We ran RPBE ΔSCF on r²SCAN+rVV10 geometries on a surface Ru atom (bonded to 6 Al and 4 Ru, and to O of the adsorbate; 0.1 Å above the adsorbate-free surface's top heavy atom) beside intact adsorbed CO2 on pristine RuAl(110) (adsorbate coverage of 1.00 per nm²) (remark: its lab check passed, but had no case like this) and found that its ΔBE(Ru 3d5/2) vs. the substrate peak is 0.18 eV.